{"formula": "AlAs (space group F-43m) doped with 6.8×10²⁰ cm⁻³ Si occupying 3.12% of the Al sublattice", "case": "periodically doped with neutral impurities, r2SCAN cell parameters from before doping, excluding SOC", "xc": "LAK on r2SCAN geometries", "remark": "the same calculation in HSE06 missed its lab check", "calculated Δ(E_C − E_V) on doping for the host-like band edges [eV]": -0.028}